First-principles data

## hexagonal Ti2AlN [P63/mmc, #194], silicon incorporated on the titanium sublattice
r2SCAN results
local magnetic moment on Si: 0.0 Bohr magnetons
relaxation volume ΔV_rel: -4.6 Å3
nearest Si–N separation: 1.97 Å